Simulation summary

Within Meep, on r2SCAN+U with the gap of HSE06, monoclinic Ag2V2O7 in C2/c (gap: HSE06, wavelength: 327, period: 90, width: 27, height: 134) is found to have a wire grid polarizer contrast ratio at 327 nm of 3.7 dB and a wire grid polarizer transmission (327 nm) of 86 %.